formula & space group & case & method & ¹³C isotropic hyperfine parameter a$_{iso}$ [MHz] & dipolar ¹³C hyperfine coupling constant T (A∥ = a$_{iso}$ + 2T) [MHz] & net spin within the atom's Voronoi cell [electrons] \\
\hline
4H-SiC & P63mc & Sc on Si's site next to Si on C's site, 4H polytype, charge 0, spin 1/2, on the quasi-cubic site of C and the quasi-cubic site of Si, about C3v symmetry, nucleus: C with 3 Si at 1.82 to 1.86 Å and 1 Sc at 2.07 Å, 3.22 Å from the atom with the most spin, mean of 3 alike & PBEsol on HSE06 geometries & 5.84 & 3.47 & 0.035 \\
diamond (C) & - & Mn on C's site, charge 0, spin 1/2, about D2d symmetry, nucleus: C with 4 C at 1.54 Å, 3.57 Å from the atom with the most spin, mean of 2 alike & DD-PBE0 on HSE06 geometries & 0.27 & 0.52 & 0.000 \\